First-principles data

At the HSE06 hybrid DFT level, anti-Ruddlesden–Popper Ca4As2O in I4/mmm (+0.75% biaxial strain parallel to (100)) shows a computed minimum vertical band gap of 2.223 eV, an energy relative to the unstrained structure of 1.031 meV per atom and a ⟨σ∥⟩ (tension positive) of 1.042 GPa.

At the HSE06 hybrid DFT level, ZnPo in P63mc shows a computed minimum vertical band gap of 0.460 eV.

According to evGW0@r2SCAN, TiMgF6 in R-3 has a computed minimum vertical band gap of 10.04 eV.

At the DD-r2SCANH level, CH3SiNO in Pnma shows a computed minimum vertical band gap of 9.438 eV.

According to HSE06 hybrid DFT, GaKGeO4 in I-4 has a computed minimum vertical band gap of 3.901 eV.

At the r2SCAN meta-GGA level, Al3In4Sb7 in R3m (+1.5% biaxial strain parallel to (0001)) shows a computed minimum vertical band gap of 0.493 eV.

At the sX-LDA level, CsKLaBiTe4 in P2/m shows a computed minimum vertical band gap of 1.842 eV.

According to evGW0@r2SCAN, SnHf4S7Se3 in P3m1 has a computed minimum vertical band gap of 2.226 eV.

At the rVV10 level, C6N6O3 in P21 (at 6 GPa) shows a computed minimum vertical band gap of 2.575 eV.

According to HSE06 hybrid DFT, Sr2As2O2Se3 in C2/m has a computed minimum vertical band gap of 1.597 eV.

At the DSH level, Cs2KAg3O6 in C2/m shows a computed minimum vertical band gap of 3.163 eV.

As measured, unstrained AlN (wurtzite, P63mc) has a band gap of 6.2 eV (298 K). At the HISS level, wurtzite AlN in P6_3mc (+2.25% shear, axes [11-20] and [1-100]) shows a computed minimum vertical band gap of 6.763 eV, a directionally averaged hole effective mass (harmonic mean) of 0.693 m₀, an energy relative to the unstrained structure of 2.313 meV per atom and a shearing stress (τ) of 3.193 GPa.